Calculated properties

Compound; Space group; Case; Method; Result
rock-salt TaC; Fm-3m; +1% uniaxial strain along [111]; rev-vdW-DF2; "D(E) averaged from about 0.2 eV below to about 0.2 eV above EF 0.322 states/eV per atom; mean Fermi velocity ⟨vF⟩ 9.373 10⁵ m/s; E_strained − E_unstrained 1.378 meV per atom; uniaxial stress σ (positive in tension) 4.126 GPa"
ordered Ge0.25Si0.75; P3m1, trigonal; +0.8% uniaxial strain along [0001]; GGA-PBEsol; "E_strained − E_unstrained 0.751 meV per atom; uniaxial stress σ (positive in tension) 1.495 GPa"